Computed values

Compound	Space group	Theory	Result
Zn4Ca3Si4	Immm	DFT-r2SCAN	color coordinate L* 79; a* (CIELAB colour) -1; color parameter b* -2; C*ab 2
PdZr3C	Cmcm	DFT-r2SCAN	interband imaginary permittivity ε″ at 3 eV 9.2; interband imaginary permittivity ε″ at 5 eV 11